{"compound": "amorphous InGaZnO4 with a low mass density of 5.24 g cm⁻³", "system": "H atom (of a hydroxyl; nearest O at 0.986 and 1.92 Å; its O has Zn at 2.12 Å (which has 4 O), In at 2.29 Å (5 O), In at 2.60 Å (6 O)) at interstitial H (charge +1; as a hydroxyl; nearest metals Zn at 2.6 Å, Zn at 2.6 Å, In at 2.8 Å, In at 2.9 Å and Ga at 3.2 Å)", "method": "HSE06 on r2SCAN geometries", "remark": "such values missed their lab check, which had only other elements; a learned potential made the glass", "²H QCC (C_Q) [MHz]": 0.238, "η (EFG)": 0.02}